At the PBEsol level, Cr4Fe8Al3Ga (space group P-43m) (remark: doubtful) shows a density of states within about 0.4 eV of the Fermi level of 0.882 states/eV per atom, a spin polarisation near the Fermi level of -19.40 %, a largest spin moment on one atom of 2.183 μB and an energy of mixing from CrFe2Al and CrFe2Ga in the F-43m structure of 0.050 meV/atom. At the r²SCAN level, NbNiAl2 (space group P4/mmm) shows a density of states within about 0.4 eV of the Fermi level of 0.389 states/eV per atom. At the r²SCAN level, the point defect Cd_Ga (site 2 of 4) in monoclinic In4Ga4N7As (space group Pm, no. 6) (25% Cd) shows a density of states within about 0.4 eV of the Fermi level of 0.103 states/eV per atom. According to HSEsol, the point defect O_S in rhombohedral Ti2InS (space group R3m, no. 160) (1 in 7) has a density of states within about 0.4 eV of the Fermi level of 0.472 states/eV per atom. According to PBEsol, the neutral point defect V_Ir in monoclinic LaIrCu (space group C2/m, no. 12) (36-atom cell) has a density of states within about 0.4 eV of the Fermi level of 0.566 states/eV per atom. At the optB88-vdW level, the point defect Ti_Nb in monoclinic NbVSb4 (space group Cm, no. 8) (1 in 6) shows a density of states within about 0.4 eV of the Fermi level of 0.408 states/eV per atom. According to HISS, Cd substituting for In (site 4 of 4) in In4Ga2N3As3 (space group P3m1) (1 in 16) has a density of states within about 0.4 eV of the Fermi level of 0.089 states/eV per atom. At the r2SCAN+SOC level, the neutral point defect V_Mg in orthorhombic MgRh3B (space group Amm2, no. 38) (30-atom cell) shows a density of states within about 0.4 eV of the Fermi level of 0.674 states/eV per atom. According to LDA, Co3Sn2Se2 (space group R-3m) has a density of states within about 0.4 eV of the Fermi level of 0.682 states/eV per atom, a spin polarisation near the Fermi level of 4.61 % and a largest spin moment on one atom of 0.294 μB. According to PBEsol, the point defect Li_Ag (site 13 of 17) in triclinic Ag17Cu3 (space group P1, no. 1) (1 in 34) (remark: doubtful) has a density of states within about 0.4 eV of the Fermi level of 0.248 states/eV per atom. According to PBEsol, orthorhombic La2Pt4Ga3Si (space group C222, no. 21) has a density of states within about 0.4 eV of the Fermi level of 0.538 states/eV per atom. At the MS0 level, cubic MgHfZn2 (space group Fm-3m, no. 225) shows a density of states within about 0.4 eV of the Fermi level of 0.323 states/eV per atom. At the r²SCAN level, the point defect K_La (next to 8 Ge and 4 Pt) in orthorhombic La2PtGe3 (space group Pmm2, no. 25) (1 in 8) shows a density of states within about 0.4 eV of the Fermi level of 0.390 states/eV per atom. At the r2SCAN+D3(BJ) level, the neutral point defect Zr_Nb in monoclinic ZrNbTe4 (space group C2/m, no. 12) (36-atom cell) shows a density of states within about 0.4 eV of the Fermi level of 0.491 states/eV per atom. At the r²SCAN level, the neutral point defect Ni_Nb (14-fold site) in tetragonal Nb3Ni2 (space group I4/mmm, no. 139) (25-atom cell) shows a density of states within about 0.4 eV of the Fermi level of 0.966 states/eV per atom. According to r²SCAN, a neutral Ag vacancy in MgAg3Ga3 (space group R-3) (28-atom cell) has a density of states within about 0.4 eV of the Fermi level of 0.255 states/eV per atom. At the HSE06 level, orthorhombic Pd2Au5Ag (space group Pbam, no. 55) shows a density of states within about 0.4 eV of the Fermi level of 0.237 states/eV per atom. According to HSE06, the point defect Rh_Ir in B2 IrAl (1 in 16) has a density of states within about 0.4 eV of the Fermi level of 0.197 states/eV per atom. At the PBEsol level, tetragonal CaCo2SiP (space group I4mm, no. 107) shows a density of states within about 0.4 eV of the Fermi level of 0.623 states/eV per atom. At the rev-vdW-DF2 level, the neutral point defect Ag_Al in orthorhombic Ca5Ag2Al (space group Fmmm, no. 69) (32-atom cell) shows a density of states within about 0.4 eV of the Fermi level of 0.669 states/eV per atom. According to TM, the neutral point defect Ti_Al (site 2 of 3) in orthorhombic Ti6CuAl5 (space group Cmmm, no. 65) (36-atom cell) has a density of states within about 0.4 eV of the Fermi level of 0.960 states/eV per atom. According to PBEsol, the neutral point defect He_i in tetragonal LaZr8 (space group I4/mmm, no. 139) (27-atom cell) has a density of states within about 0.4 eV of the Fermi level of 1.264 states/eV per atom. According to r²SCAN, monoclinic Y4P2TeSe (space group C2/m, no. 12) has a density of states within about 0.4 eV of the Fermi level of 0.368 states/eV per atom and an energy of mixing from Y2PTe and Y2PSe in the P63/mmc structure of 11.69 meV/atom. According to LDA, hexagonal ZnPbTi4N2 (space group P-6m2, no. 187) has a density of states within about 0.4 eV of the Fermi level of 0.587 states/eV per atom.